Calculations on FeCo (space group Pnma) with optB88-vdW (remark: doubtful: it includes the strain energy of another functional's geometry) yield a formation energy of 0.09 eV/atom.